LAK on r²SCAN geometries gives an O atom (bonded to 1 In, 1 Ga and 1 Zn; 2.75 Å from the defect) at an O vacancy holding one H (charge +1; as H on metal; the missing O was bonded to 3 In and 1 Zn; nearest metals Zn at 1.9 Å, In at 2.0 Å, In at 2.4 Å, In at 2.4 Å and Ga at 3.5 Å) in amorphous InGaZnO4 (a-InGaZnO4) (remark: such values missed their lab check; a learned potential made the glass) a ¹⁷O quadrupole coupling C_Q (eQV_zz/h) of 4.02 MHz.